DFT results

Cu$_{4}$Ge$_{2}$Se$_{3}$S$_{3}$ (space group Pm) was studied in OFR2 (remark: doubtful: it includes the strain energy of another functional's geometry), where its energy relative to the Pmm2 ordering with 56% unlike pairs equals 111.2 meV/atom.